Calculations on the (110) surface of LaY5Cu4 (P4/mmm) with r²SCAN yield a surface energy σ of 1.07 J/m².
Calculations on AuCa3Ge3 (#12) with r²SCAN yield a bulk modulus B of 56 GPa.
Calculations on Cu2Ti3 (#139) with r²SCAN yield a D_calc of 6.04 g/cm³, an energy above the convex hull of competing phases of 36 meV atom⁻¹, a cohesive energy (E_coh) of 4.46 eV/atom and an electronic density of states at the Fermi level N(E_F) of 0.74 per eV per atom.
With revTPSS, we obtain for Fe2InTi (#225) an E_f of -0.08 eV/atom.
Calculations on Ni6SiAs (Cmcm) with r²SCAN yield a net magnetic moment μ of 0.00 μB/atom.
With r2SCAN+rVV10, we obtain for HgMg2S4Zn (#121) a lattice contribution to the thermal conductivity at 300 K, maximized over direction (Boltzmann equation, r2SCAN functional) of 4.06 W/m-K.
Calculations on the (110) surface of Ga2Se5 (#87) with r²SCAN yield an IP of 5.79 eV.
Calculations on cubic CdO2 (Pa-3) with HSE yield a calculated smallest direct gap of 3.19 eV and a calculated band gap with SOC of 3.15 eV.
Calculations on stannite Cu2GeS4Zn (#121) with HSE06 with spin-orbit coupling yield a signed inversion gap at the HSE06 level (positive if normal, negative if inverted) of 1.60 eV, an energy gap E_g from HSE06 with spin-orbit interaction of 1.60 eV and a topological bandgap E_g,topo (HSE06) of 0.00 eV.
Calculations on IrSc3Si3 (#62) with r²SCAN yield an E_f of -1.04 eV/atom.
With a photodiode's simulation (drift-diffusion, with HSE06's gap and AMSET on r2SCAN's bands), we obtain for AuS2Sc (#166) a photodiode f_3dB of 4.81 GHz, a bandwidth × quantum efficiency of 4.81 GHz, a J_sat of 255.1 A/cm² and a QE at 355 nm of 100 %.
With r²SCAN, we obtain for Fe5Mn3 (#65) a bulk modulus B of 121 GPa.
With r²SCAN, we obtain for RbLiTiF6 (P21/c) a net magnetic moment μ of 0.00 μB/atom.
With HSE, we obtain for alpha-AlBaF5 a calculated smallest direct gap of 10.01 eV.
Calculations on CoC4N2H4Cl2 (Cmmm) with r²SCAN yield a TD-DFT optical penetration depth δ_p at λ = 30.4 nm of 39.1 nm, a TD-DFT optical penetration depth δ_p at λ = 58.4 nm of 9.8 nm, a reflectance at a wavelength of 30.4 nm from time-dependent density functional theory of 0.62 % and a reflectance at a wavelength of 58.4 nm from time-dependent density functional theory of 9.02 %.
Calculations on Nb2O6Sc (#14) with r²SCAN yield a calculated smallest direct gap of 0.83 eV.
Calculations on Ca4MgZn(AsO4)4·4H2O (P-1) with r²SCAN yield a D_calc of 3.68 g/cm³, an energy above the convex hull of competing phases of -1 meV atom⁻¹ and a cohesive energy (E_coh) of 4.52 eV/atom.
With r²SCAN, we obtain for the (21-30) surface of IrAl3 (P63/mmc) a vacuum work function of 4.44 eV.
Calculations on ZrCoGa (P-62m) with r2SCAN+DMFT at 600 K with a fixed double counting yield a sensitivity of the electrical resistivity to a factor-of-ten decrease in the assumed scattering rate of 83 %.
Calculations on α-CdSO4 (Pmn21) with r2SCAN+rVV10 yield a shear elastic modulus of 31 GPa and a modulus of elasticity in tension of 83 GPa.
With r²SCAN, we obtain for B-Nb2O5 (C2/c) a r2SCAN phonon thermal conductivity in the a direction at 300 K from Boltzmann transport theory of 6.76 W/m-K, a lattice thermal conductivity along the b axis at 300 K (BTE, r2SCAN) of 7.35 W/m-K, a c-axis lattice thermal conductivity at 300 K from the Boltzmann transport equation with r2SCAN of 7.67 W/m-K, a phonon mean free path at which the normalized cumulative κ_L reaches 0.5 (BTE with r2SCAN, T = 300 K) of 31.0 nm, an average lattice thermal conductivity κ_L at 300 K without isotope scattering (Boltzmann transport equation, r2SCAN) of 7.06 W/m-K and a 4-phonon to total scattering rate ratio for heat-carrying modes (phonon BTE, r2SCAN, 300 K) of 5.0 %. In the lab, Nb2O5 (amorphous) shows a thermal conductivity of 1 W/(m K) (film, 298 K, before heating, picosecond thermoreflectance) and a thermal conductivity of 1.1 W/(m K) (film, 298 K, after heating to 500 C, picosecond thermoreflectance).
Calculations on zincblende GeSi (#216) with r²SCAN yield a high-frequency dielectric constant of 12.95, a frequency of the softest optical mode at the Brillouin-zone center of 416 cm-1 and a highest Γ-point phonon frequency including LO–TO splitting of 416 cm-1.
Calculations on Dy4Ni2Hg5 (P2/m) with r2SCAN+rVV10 yield a bulk modulus B of 78 GPa.
With r²SCAN, we obtain for the (110) surface of MgTe (#216) an IP of 6.10 eV.